Calculated properties

PBEsol on r²SCAN geometries run on orthorhombic TiSi2 (titanium disilicide) in Fddd, vacancy-mediated migration of scandium, on the Ti sublattice, in a pair with one Ti vacancy, cell setting with a < b < c (remark: not checked against measurements; an upper bound; activation energies built on it missed their lab check) finished: diffusion barrier along [101] = 3.95 eV, upper bound on the 3D migration barrier = 4.00 eV, maximum saddle-point energy of the dopant-moving jumps, with the lowest dopant–vacancy pair as zero = 3.78 eV
PBEsol on r²SCAN geometries run on cubic NiAl (nickel monoaluminide) in Pm-3m, vacancy-mediated migration of hafnium, initial configuration Hf on Ni site plus V(Ni), ground-state pair has Hf shifted to the Al site (remark: not checked against measurements; an upper bound; activation energies built on it missed their lab check) finished: activation energy for migration in three dimensions = 2.61 eV, maximum saddle-point energy of the dopant-moving jumps, with the lowest dopant–vacancy pair as zero = 1.11 eV
PBEsol on r²SCAN geometries run on TiN in Fm-3m, Cd migration by the vacancy mechanism, on Ti's site, paired with a vacancy of Ti (remark: not checked against measurements; activation energies built on it missed their lab check) finished: activation energy for migration in three dimensions = 3.67 eV, maximum saddle-point energy of the dopant-moving jumps, with the lowest dopant–vacancy pair as zero = 1.21 eV
RPBE on r²SCAN geometries run on hexagonal NbSi2 (niobium disilicide) in P6_222, vacancy-mediated migration of nickel, replacing niobium, with a niobium-site vacancy as its partner (remark: not checked against measurements; an upper bound; activation energies built on it missed their lab check) finished: diffusion barrier along [001] = 4.34 eV, upper bound on the 3D migration barrier = 4.50 eV, maximum saddle-point energy of the dopant-moving jumps, with the lowest dopant–vacancy pair as zero = 2.43 eV
RPBE on r²SCAN geometries run on TaSi2 in P6222, Pd migration by the vacancy mechanism, on Si's site, paired with a vacancy of Si (remark: not checked against measurements; activation energies built on it missed their lab check) finished: diffusion barrier along [001] = 0.68 eV, upper bound on the 3D migration barrier = 1.08 eV, maximum saddle-point energy of the dopant-moving jumps, with the lowest dopant–vacancy pair as zero = 0.62 eV
RPBE on r²SCAN geometries run on HfC in Fm-3m, Au migration by the vacancy mechanism, on Hf's site, paired with a vacancy of Hf (remark: not checked against measurements; an upper bound; a lower path may be missing; activation energies built on it missed their lab check) finished: activation energy for migration in three dimensions = 4.52 eV, maximum saddle-point energy of the dopant-moving jumps, with the lowest dopant–vacancy pair as zero = 4.39 eV
optB86b-vdW on r²SCAN geometries run on cubic PtAl2 (platinum dialuminide) in Fm-3m, vacancy-mediated migration of iridium, replacing aluminum, with an aluminum-site vacancy as its partner (remark: not checked against measurements; activation energies built on it missed their lab check) finished: activation energy for migration in three dimensions = 2.02 eV, maximum saddle-point energy of the dopant-moving jumps, with the lowest dopant–vacancy pair as zero = 2.02 eV
PBEsol on r²SCAN geometries run on TiAlN2 in I41/amd, Sb migration by the vacancy mechanism, an ordered alloy, on N's site, paired with a vacancy of N (remark: not checked against measurements; activation energies built on it missed their lab check) finished: migration barrier within the (001) plane = 3.47 eV, upper bound on the 3D migration barrier = 3.65 eV, maximum saddle-point energy of the dopant-moving jumps, with the lowest dopant–vacancy pair as zero = 2.34 eV
r²SCAN run on diffusion of the interstitial O along the coincidence interface of RuAl(110) with Ta-terminated WC-type TaN(0001), near-coincidence 6:10 cell, rotated through 24.7°, TaN layer under 1.6% and -0.5% in-plane strain (remark: this method missed its lab check; an idealized interface) finished: migration energy barrier in the [001] direction = 1.76 eV, migration energy barrier in the [1-10] direction = 1.89 eV, lowest-direction migration energy relative to bulk = 0.16 eV, migration barrier in the easiest direction minus the bulk's, plus the segregation energy = -1.54 eV
r²SCAN run on hexagonal ZrB2 (zirconium diboride) in P6/mmm, diffusion of interstitial niobium (remark: not checked against measurements) finished: migration barrier within the (001) plane = 1.41 eV, activation energy for migration in three dimensions = 1.51 eV, true interstitial energy above the ground-state configuration on a host lattice site = 0.49 eV, activation energy for migration as a true interstitial, with no stop on a host atom's site = 0.92 eV
r²SCAN run on Al in Fm-3m, Ir migration by the vacancy mechanism, on Al's site, paired with a vacancy of Al (remark: not checked against measurements) finished: activation energy for migration in three dimensions = 1.79 eV, maximum saddle-point energy of the dopant-moving jumps, with the lowest dopant–vacancy pair as zero = 1.79 eV, vacancy–solute binding energy, positive for attraction = 0.08 eV
GGA-PBEsol run on alpha-beryllium oxide, diffusion of interstitial argon, path: the lowest for long-range travel, charge 0 (remark: not checked against measurements) finished: barrier height for migration = 1.12 eV
HSE06 on r²SCAN geometries run on TiTaN2 in I41/amd, Ag migration by the vacancy mechanism, an ordered alloy, on N's site, paired with a vacancy of N (remark: not checked against measurements; a hybrid on so coarse a k-mesh is unreliable in a metal; activation energies built on it missed their lab check) finished: diffusion barrier along [010] = 2.49 eV
optB86b-vdW on r²SCAN geometries run on tetragonal MoSi2 (molybdenum disilicide) in I4/mmm, vacancy-mediated migration of rhodium, initial configuration Rh on Si site plus V(Si), ground-state pair has Rh shifted to the Mo site (remark: not checked against measurements; an upper bound; activation energies built on it missed their lab check) finished: migration barrier within the (001) plane = 1.16 eV, upper bound on the 3D migration barrier = 3.06 eV
optB86b-vdW on r²SCAN geometries run on ZrSi2 in Cmcm, Zr migration by the vacancy mechanism, self-diffusion, axes c < a < b (remark: not checked against measurements; a lower path may be missing; activation energies built on it missed their lab check) finished: migration barrier within the (010) plane = 5.31 eV, upper bound on the 3D migration barrier = 5.33 eV
HSE run on HfSiO4 in I41/amd, Al migration by the interstitial mechanism, path: the lowest for long-range travel, charge +1 (remark: not checked against measurements) finished: barrier height for migration = 1.82 eV